## rock-salt CdO, In_Cd center, in the growth environment that most promotes this defect
r²SCAN with HSE06 band edges results
remark: Its formation energy is below zero at every Fermi level, so either the crystal takes up this defect in bulk, or a competing phase that would limit it isn't listed
formation energy ΔEf with the Fermi level at the center of the bandgap: -1.69 eV

## ZrSiO4 in I41/amd, F on O's site
r²SCAN with HSE06 band edges results
(1+/0) defect level above the top of the valence band: 5.27 eV
(1+/0) defect level below the bottom of the conduction band: 1.17 eV